Compound  Case  Theory  Remark  Shortest Sn-O distance from the solute [Å]  Shortest Sn-Cu distance from the solute [Å]  Bader charge of the Sn solute [e]  Voronoi volume of the Sn solute [Å3]
Sn at the Cu(111)/α-quartz SiO$_{2}$(0001) coincidence interface with O-terminated SiO$_{2}$  most favorable segregation site, 1 solute per 0.66 nm², supercell with 4:1 surface cells, rotation angle 0°, in-plane strains in SiO$_{2}$ of 2.8% and 2.8%  DFT-r2SCAN  an idealized interface, with no sites tried inside the SiO2  2.19  2.57  0.75  14.0